tantalum nitride in #189, Cr interstitial migration | r2SCAN | Bader charge of Cr in the lowest-energy configuration 0.55 e | magnetic moment of Cr in the lowest-energy state 0 μ_B | defect-induced volume change upon relaxation, lowest-energy state 12.2 Å³ | minimum Cr-N distance in the ground state 2.17 Å | minimum Cr-Ta distance in the ground state 2.23 Å
palladium silicide in #189, Cr_i | r2SCAN | Bader charge on Cr 0.83 e | Cr site moment, m(Cr) 3.60 μ_B | Ω_rel 17.8 Å³ | closest Cr-Pd contact 2.53 Å | closest Cr-Si contact 2.58 Å
NbC in Fm-3m, interstitial Cr | r2SCAN | Bader charge on Cr 0.81 e | Cr site moment, m(Cr) 0.7 μ_B | Ω_rel 17.9 Å³ | closest Cr-C contact 1.92 Å | closest Cr-Nb contact 2.33 Å